- Mg2Pd3Sn (P-3m1): DFT-PBEsol density of electronic states g(E) within roughly 0.2 eV on either side of the Fermi level 0.346 states/eV per atom, arithmetic mean of the Voigt and Reuss shear moduli 38.02 GPa, Hill Young's modulus E_H 103.3 GPa, elastic constant C11 196.2 GPa, elastic constant C12 93.05 GPa, elastic constant C13 73.81 GPa
- LaIn, (110) film, roughly 14 Å in thickness, outermost In sites occupied by Ag: DFT-PBEsol density of electronic states g(E) within roughly 0.2 eV on either side of the Fermi level 0.743 states/eV per atom
- Y2SiSe (R-3m), (10-10) slab, film thickness 3.5 Å: r²SCAN+D3(BJ) density of electronic states g(E) within roughly 0.2 eV on either side of the Fermi level 0.565 states/eV per atom
- V3Ru4Ni (I4/mmm), (100) surface, 6.3 Å film: BEEF-vdW density of electronic states g(E) within roughly 0.2 eV on either side of the Fermi level 1.218 states/eV per atom
- Hf4NbC2N3 (Cm), (010) surface, 6.8 Å film: r²SCAN+D3(BJ) (remark: doubtful) density of electronic states g(E) within roughly 0.2 eV on either side of the Fermi level 0.279 states/eV per atom
- MgHf2In3 (Cmmm), (100) slab, film thickness 8.3 Å: DFT-HSE06 density of electronic states g(E) within roughly 0.2 eV on either side of the Fermi level 0.429 states/eV per atom
- Sc3PdO (I4/mcm), (100) slab, film thickness 12.1 Å: HISS density of electronic states g(E) within roughly 0.2 eV on either side of the Fermi level 0.515 states/eV per atom
- Zr2Ti3Ni2 (C2/m), (110) surface, 14.3 Å film: r²SCAN+rVV10 density of electronic states g(E) within roughly 0.2 eV on either side of the Fermi level 1.085 states/eV per atom
- La2ScAg (P4mm): DFT-PBEsol density of electronic states g(E) within roughly 0.2 eV on either side of the Fermi level 1.414 states/eV per atom, average Fermi velocity 2.593 10⁵ m/s, arithmetic mean of the Voigt and Reuss shear moduli 22.46 GPa, Hill Young's modulus E_H 55.99 GPa, elastic constant C11 65.01 GPa, elastic constant C12 23.42 GPa
- Ca3AgIn2 (P4/mmm), (110) slab, film thickness 5.2 Å: rev-vdW-DF2 (remark: doubtful) density of electronic states g(E) within roughly 0.2 eV on either side of the Fermi level 0.621 states/eV per atom
- CuAl4 (R-3m), (0001) surface, 11.1 Å film: DFT (LDA) density of electronic states g(E) within roughly 0.2 eV on either side of the Fermi level 0.362 states/eV per atom
- NbAu2 (I4/mmm), (001) slab, film thickness 12.1 Å: r²SCAN+SOC (remark: doubtful) density of electronic states g(E) within roughly 0.2 eV on either side of the Fermi level 0.753 states/eV per atom
- Ti3ZnN (P6_3/mmc), (10-10) slab, film thickness 4.9 Å: DFT-HSE06 density of electronic states g(E) within roughly 0.2 eV on either side of the Fermi level 0.843 states/eV per atom
- Rh3Pt7, (100) film, about 14 Å thick ({110} on the underlying cubic axes), with Au for the outermost Pt: DFT-r2SCAN density of electronic states g(E) within roughly 0.2 eV on either side of the Fermi level 1.643 states/eV per atom
- Ni3AgSn2Sb (Cm), (010) surface, 10.3 Å film: DFT (LDA) density of electronic states g(E) within roughly 0.2 eV on either side of the Fermi level 0.655 states/eV per atom
- Zr2NbPd (P4/mmm), (110) slab, film thickness 4.7 Å: DFT-r2SCAN (remark: doubtful) density of electronic states g(E) within roughly 0.2 eV on either side of the Fermi level 1.221 states/eV per atom